crystal  space group  case  method  remark  total energy with respect to the P-3m1 configuration with 20% unlike-atom pairs [meV per atom]
ordered WS0.5Se1.5  P-3m1  P-3m1 atomic arrangement with 5% mixed pairs  WC  doubtful: it includes the strain energy of another functional's geometry  0.090
W2S3Se  P-3m1  P-3m1 order with 5% unlike pairs  rVV10  doubtful: it includes the strain energy of another functional's geometry  0.118
ordered MoSe0.5Te1.5  P-3m1  P-3m1 atomic arrangement with 5% mixed pairs  rev-vdW-DF2  -  0.491